Computed values

compound; space group; case; method; calculated Eg [eV]; measured
NiAs-type NbS; -; (101̄0) face, 16.9 Å thin film; DFT (r2SCAN); 0.00; -
InP; -; (110) face, 18.7 Å thin film; hybrid DFT (HSE06); 1.66; bulk InP (cubic (-43m), F-43m): band gap = 1.35 eV
CuPtSb; No. 216; (110) face, 12.9 Å thin film; r2SCAN+SOC; 0.00; -
SnWMoS6; Cm; -; HISS+SOC; 1.05; -